zinc-blende ZnS (F-43m), Al on Zn's site, charge +1, atom: Zn with 4 S at 2.32 to 2.40 Å, 3.8 Å from the defect by r²SCAN → Zn Bader charge q (ground state) 0.94 e, Bader charge difference Δq of Zn (defective minus pristine crystal) 0.00 e
(0001)-oriented β-Si₃N₄ covered by NH₂ and NH species at respective areal densities of 6.0 and 6.0 per nm², etch step (*N)SiF3 + COF2(g) → *N(COF) + SiF4(g) (COF2 breaking the last Si-N back bond; once the site has reacted with 2 HF; the site also has a dative bond), 1.50 nm² cell by r²SCAN+rVV10 (remark: this method missed its lab check on barriers; a higher saddle may lie on the way; a lower path may exist; other bonds change too; the reference surface relaxed to a lower form; the saddle covers only a later part of the step) → intrinsic activation barrier (referenced to the adsorbed reactants) 2.35 eV, energy of the transition state with respect to the infinitely separated reactants 1.89 eV, overall energy barrier (largest increase from any state to a subsequent one, including desorption) 2.35 eV
O vacancy with added 2 H near the interface of SiO2 on relaxed Si0.25Ge0.75(001), 0.0 Å into the amorphous SiO2 from interface 1 by HSE (remark: one site in one model; the passivant doesn't stay bonded at the defect) → net spin moment, q = +2 0.00 Bohr magnetons
α-alumina, nearest-neighbor Ga_Al–Cuᵢ pair, charge +2, spin 1/2, about C1 symmetry by r²SCAN on HSE06 geometries → sum of Al atomic spin populations 0.00 electrons, sum of Cu atomic spin populations 0.63 electrons, sum of Ga atomic spin populations 0.00 electrons, sum of O atomic spin populations 0.37 electrons
Bi_Ta in a-TaB₂, mean over sites by PBEsol on r²SCAN geometries (remark: not checked against measurements; a learned potential made the glass; other atoms move most in some hops; only 2 sites gave a value; sites were chosen for an easy hop of the host's atom) → E_m into a neighbouring V_Ta 1.00 eV
the aqueous cleavage of the Si-N bond of Si(NH2)3-NH2 (a cluster model of silicon nitride) by F⁻, 6 further explicit waters, etchant at 1 mol/L, associative path by LC-ωPBE-D3(BJ)/SMD//B3LYP-D4 (remark: this method missed its lab check) → Gibbs free energy of association of the separated reactants into the reactant complex at 25 °C 7.5 kJ/mol, activation free energy from the separated reactants to the first transition state (Si–F bond formation) at 25 °C 44.0 kJ/mol, Gibbs free energy of the first intermediate (adduct) relative to the separated reactants at 25 °C 34.2 kJ/mol, Gibbs free energy of the second transition state (H transfer) relative to the separated reactants at 25 °C 31.4 kJ/mol, Gibbs free energy of the second intermediate (adduct) relative to the separated reactants at 25 °C 15.9 kJ/mol, ΔG‡ for Si-N bond cleavage via TS3 measured from the separated reactants at 25 °C 38.5 kJ/mol
amorphous In-Ga-Zn oxide (In:Ga:Zn = 1:2:1), O atom (bonded to 2 In and 1 Ga; 3.65 Å from the defect) at an O vacancy (charge 0; the missing O was bonded to 1 In and 2 Ga; nearest metals Ga at 1.6 Å, In at 1.9 Å, Ga at 2.4 Å, Zn at 2.8 Å and In at 3.6 Å) by HSE06 on r²SCAN geometries (remark: such values missed their lab check; a learned potential made the glass) → oxygen-17 quadrupolar coupling C_Q 5.78 MHz
amorphous In-Ga-O with In:Ga = 1:2, O atom (of a hydroxyl; neighbours Ga at 1.96 Å (which has 5 O), In at 2.23 Å (6 O); H at 0.971 Å; 0.97 Å from the defect) at interstitial H (charge +1; as a hydroxyl; nearest metals Ga at 2.5 Å, Ga at 2.7 Å, Ga at 2.7 Å, In at 2.7 Å and Ga at 3.3 Å) by r²SCAN with half a core hole (remark: such values missed their lab check; a learned potential made the glass) → ΔE_onset (O K-edge XAS, relative to the same atom without the defect) 1.65 eV, ΔE_centroid (O K-edge XAS, relative to the same atom without the defect) 1.00 eV